ordered Ta0.5Nb0.5Mo in P4/mmm, W_Mo defect, doped with 25% tungsten by optB88-vdW -> density of states within about 0.4 eV of the Fermi level 0.716 states/eV per atom
LuPtSn in P31m by optB88-vdW -> density of states within about 0.4 eV of the Fermi level 0.374 states/eV per atom